crystal & space group & functional & ΔEf [eV per atom] \\
\hline
LiPt2Au9 & P-3m1 & GGA-PBEsol & -0.11 \\